DFT results

With r²SCAN+rVV10, we obtain for melt-quenched amorphous Ti$_{0.62}$Nb$_{0.24}$La$_{0.14}$O$_{2.05}$ (remark: a learned potential made the glass; this method failed its lab check; its conductivities tend to be low) a Allen-Feldman thermal conductivity (100 K) of 0.455 W/(m K), a Allen-Feldman thermal conductivity (150 K) of 0.654 W/(m K), a Allen-Feldman thermal conductivity (200 K) of 0.800 W/(m K), a Allen-Feldman thermal conductivity (250 K) of 0.904 W/(m K), a Allen-Feldman thermal conductivity (400 K) of 1.07 W/(m K) and a Allen-Feldman thermal conductivity (500 K) of 1.13 W/(m K). Calculations on melt-quenched amorphous Si$_{0.89}$Zr$_{0.11}$O$_{2}$ with r²SCAN+rVV10 (remark: a learned potential made the glass; the cells have voids; this method failed its lab check; its conductivities tend to be low) yield a Allen-Feldman thermal conductivity (100 K) of 0.420 W/(m K), a Allen-Feldman thermal conductivity (150 K) of 0.574 W/(m K), a Allen-Feldman thermal conductivity (200 K) of 0.680 W/(m K), a Allen-Feldman thermal conductivity (250 K) of 0.757 W/(m K), a Allen-Feldman thermal conductivity (400 K) of 0.897 W/(m K) and a Allen-Feldman thermal conductivity (500 K) of 0.949 W/(m K). With r²SCAN+rVV10, we obtain for melt-quenched amorphous Ga$_{24}$Sb$_{18}$Se$_{33}$Te$_{25}$ (remark: a learned potential made the glass; this method failed its lab check; its conductivities tend to be low) a Allen-Feldman thermal conductivity (100 K) of 0.144 W/(m K), a Allen-Feldman thermal conductivity (150 K) of 0.153 W/(m K), a Allen-Feldman thermal conductivity (200 K) of 0.156 W/(m K), a Allen-Feldman thermal conductivity (250 K) of 0.158 W/(m K), a Allen-Feldman thermal conductivity (400 K) of 0.160 W/(m K) and a Allen-Feldman thermal conductivity (500 K) of 0.161 W/(m K). With r²SCAN+rVV10, we obtain for melt-quenched amorphous Ta$_{0.89}$Y$_{0.11}$O$_{2.39}$ (remark: a learned potential made the glass; this method failed its lab check; its conductivities tend to be low) a Allen-Feldman thermal conductivity (600 K) of 0.825 W/(m K). Calculations on amorphous B58Si25H9C8 at 1.872 g/cm³ with r²SCAN+rVV10 (remark: a learned potential made the glass; this method failed its lab check; its conductivities tend to be low) yield a Allen-Feldman thermal conductivity (600 K) of 0.774 W/(m K). Calculations on amorphous Sn71Hf29 oxide with r²SCAN+rVV10 (remark: a learned potential made the glass; this method failed its lab check; its conductivities tend to be low) yield a Allen-Feldman thermal conductivity (600 K) of 0.944 W/(m K). With r²SCAN+rVV10, we obtain for amorphous Ge42S35Se23 (remark: a learned potential made the glass; this method failed its lab check; its conductivities tend to be low) a Allen-Feldman thermal conductivity (600 K) of 0.204 W/(m K). With r²SCAN+rVV10, we obtain for melt-quenched amorphous Si$_{0.75}$Al$_{0.25}$O$_{x}$N$_{y}$ (N/(N+O) = 0.51) (remark: a learned potential made the glass; this method failed its lab check; its conductivities tend to be low) a Allen-Feldman thermal conductivity (600 K) of 1.54 W/(m K).